orthorhombic BaB<sub>2</sub>Se<sub>6</sub> in Cmce, holes
functional: HSE06 with spin–orbit coupling
thermopower at 900 K for a doping level of 1e+18 cm⁻³: 656 μV/K
thermopower at 900 K for a doping level of 1e+19 cm⁻³: 459 μV/K
thermopower at 900 K for a doping level of 1e+20 cm⁻³: 269 μV/K
thermopower at 900 K for a doping level of 1e+21 cm⁻³: 114 μV/K